{"formula": "orthorhombic Ni2MgAsP", "sg": "Fmm2", "xc": "DFT (r2SCAN)", "remark": "doubtful: the cell and its end members may not have kept one structure", "mixing enthalpy with respect to I4/mmm MgNi2P2 and I4/mmm MgNi2As2 [meV atom⁻¹]": 9.198}
{"formula": "Mg2Ni4AsP3", "sg": "Amm2", "xc": "DFT (PBEsol)", "remark": "doubtful: the cell and its end members may not have kept one structure", "mixing enthalpy with respect to I4/mmm MgNi2P2 and I4/mmm MgNi2As2 [meV atom⁻¹]": 4.390}